- Sr3Nb5O15 in P4/mbm: PBEsol+DMFT at 600 K DMFT magnetic-ion character of the band-edge states (lesser of the two edge values, 0 if there is no gap or a broad band defines it) 0.00 %